Crystal, Symmetry, Functional, Result
monoclinic Cs₂O₃RbTl, "C2/m, No. 12", r²SCAN+rVV10, conduction-band density-of-states effective mass 0.49 m0; effective density of states for electrons at T = 300 K 8.7e+18 per cm³; energy separation to the next conduction band 1.40 eV; hole mass 4.7 m0; valence-band density-of-states effective mass 10 m0; effective density of states at the valence band edge at 300 K 8.1e+20 per cm³
triclinic C₂₈H₂₆CuN₄O₆, "P1̄, No. 2", r²SCAN+rVV10, conduction-band density-of-states effective mass 14 m0; effective density of states for electrons at T = 300 K 1.4e+21 per cm³; ΔE to next CB (same spin) 0.80 eV; energy of the opposite-spin conduction band minimum above the CBM 0.79 eV; valence-band density-of-states effective mass 12 m0; effective density of states at the valence band edge at 300 K 1e+21 per cm³
LiTiV2O6, P1, r²SCAN+U, conduction-band density-of-states effective mass 5.5 m0; effective density of states for electrons at T = 300 K 3.2e+20 per cm³; ΔE to next CB (same spin) 0.08 eV; energy of the opposite-spin conduction band minimum above the CBM 0.69 eV; hole mass 6.0 m0; valence-band density-of-states effective mass 7.1 m0
monoclinic Fe₁₅O₁₆, "C2/m, No. 12", r²SCAN+U, conduction-band density-of-states effective mass 5.7 m0; effective density of states for electrons at T = 300 K 3.4e+20 per cm³; ΔE to next CB (same spin) 0.01 eV; energy of the opposite-spin conduction band minimum above the CBM 0.25 eV; hole mass 14 m0; valence-band density-of-states effective mass 13 m0
Na2AgCdCl5, Cmc21, r²SCAN+rVV10, conduction-band density-of-states effective mass 0.39 m0; effective density of states for electrons at T = 300 K 6.2e+18 per cm³; energy separation to the next conduction band 0.80 eV; hole mass 6.7 m0; valence-band density-of-states effective mass 9.4 m0; effective density of states at the valence band edge at 300 K 7.2e+20 per cm³
SrP5, P21, r²SCAN, conduction-band density-of-states effective mass 1.0 m0; effective density of states for electrons at T = 300 K 2.5e+19 per cm³; energy separation to the next conduction band 0.53 eV; hole mass 1.5 m0; valence-band density-of-states effective mass 2.8 m0; effective density of states at the valence band edge at 300 K 1.2e+20 per cm³
Cs2PbZnBr6, Fm-3m, r²SCAN+rVV10, conduction-band density-of-states effective mass 0.69 m0; effective density of states for electrons at T = 300 K 1.5e+19 per cm³; energy separation to the next conduction band 2.59 eV; hole mass 0.64 m0; valence-band density-of-states effective mass 2.0 m0; effective density of states at the valence band edge at 300 K 6.9e+19 per cm³
trigonal Cs₃Bi₂Br₉ (cesium bismuth bromide), "P3̄m1, No. 164", r²SCAN+rVV10, conduction-band density-of-states effective mass 0.43 m0; effective density of states for electrons at T = 300 K 7e+18 per cm³; energy separation to the next conduction band 0.46 eV; hole mass 1.3 m0; valence-band density-of-states effective mass 3.3 m0; effective density of states at the valence band edge at 300 K 1.5e+20 per cm³